formula & case & theory & result \\
\hline
antipolar orthorhombic (Pbca) HfO2 & clamped to the polar phase's (001) plane at -3% biaxial strain, in its own lowest orientation & r2SCAN+rVV10 & effective coordination number of Hf 6.8; mean bond length of Hf 2.128 Å; effective coordination number of O 3.4; mean bond length of O 2.125 Å \\
polar orthorhombic (Pca21) Hf0.5Zr0.5O2 & clamped to the polar phase's (001) plane at 0% biaxial strain, in its own lowest orientation, one quasi-random Hf16Zr16O64 cell & r2SCAN+rVV10 & effective coordination number of Hf 6.8; mean bond length of Hf 2.133 Å; effective coordination number of Zr 6.8; mean bond length of Zr 2.145 Å; effective coordination number of O 3.4; mean bond length of O 2.138 Å \\